1. orthorhombic calcium metaborate (CaB2O4) in No. 41: r²SCAN density 2.72 g/cm³, energy above competing phases 27 meV/atom, cohesive energy 6.60 eV/atom; vs measured: CaB2O4 (calciborite, Pccn): density 2.88 g/cm³ (measured specific gravity)
2. ZrCoGe in P4/nmm, no spin: r²SCAN density 7.91 g/cm³, cohesive energy 5.41 eV/atom, states at Fermi level 0.85 per eV per atom
3. KCrPO4 in Pmn21: r²SCAN density 2.92 g/cm³, cohesive energy 5.02 eV/atom
4. monoclinic Cs3Mn2F9 in No. 5: r²SCAN+U+rVV10 density 4.67 g/cm³, energy above competing phases 39 meV/atom
5. cubic sodium selenate (Na2SeO4) in No. 227: r²SCAN density 3.64 g/cm³, energy above competing phases 55 meV/atom, cohesive energy 3.73 eV/atom; vs measured: Na2SeO4 (Fddd): density 3213 kg/m³, or 3.213 g/cm³ (290 K)
6. monoclinic NaFe2F6 in No. 3: r²SCAN+U density 3.71 g/cm³, energy above competing phases 32 meV/atom
7. hexagonal SrAgBi in No. 194: r²SCAN density 7.40 g/cm³, cohesive energy 3.04 eV/atom, states at Fermi level 0.008 per eV per atom
8. V3Si4O10F2 in C2/m: r²SCAN+rVV10 density 3.40 g/cm³, cohesive energy 6.29 eV/atom
9. cubic Cr3Co2GeN in No. 227: DFT-LDA density 8.56 g/cm³, states at Fermi level 1.09 per eV per atom
10. rhombohedral K2Cr5S8 in No. 166: GGA-PBE density 3.11 g/cm³, energy above competing phases 143 meV/atom, cohesive energy 3.85 eV/atom, states at Fermi level 0.62 per eV per atom
11. Sr2CoWO6 in P21/c: r²SCAN+U density 6.83 g/cm³, energy above competing phases -39 meV/atom
12. orthorhombic silver nitrate (AgNO3) in No. 62: GGA-PBEsol density 4.18 g/cm³; vs measured: AgNO3 (Pbca): density 4.352 g/cm³ (292 K)